Within r2SCAN, Zr$_{2}$Hf$_{2}$N$_{3}$(001) (space group #12) is found to have a work function of 3.53 eV.
Within r2SCAN, CuNi$_{3}$ (space group #139) is found to have a formation energy of 0.04 eV per atom.